Simulation summary

r²SCAN+rVV10 with HSE06 band edges gives the GeH/InSe vdW heterojunction an electron barrier from the lower sheet into the upper of 0.913 eV. r²SCAN+rVV10 with HSE06 band edges predicts that SrFI on MoTeSe has an electron barrier from the lower sheet into the upper of 2.36 eV. r²SCAN+rVV10 with HSE06 band edges gives the LaOCl/BiClTe vdW heterojunction an electron barrier from the lower sheet into the upper of 2.26 eV. r²SCAN+rVV10 with HSE06 band edges predicts that YOBr on In2Se3-tet has an electron barrier from the lower sheet into the upper of 1.84 eV.